DFT results

| Formula | Space group | System | Functional | D(E) averaged from about 0.4 eV below to about 0.4 eV above EF [states/eV per atom] | Highest spin magnetic moment among all atomic sites [μB] |
|---|---|---|---|---|---|
| Ti2W4MnCo | P-4m2 | 1 + 1 superlattice | DFT-LDA | 0.827 | 0.000 |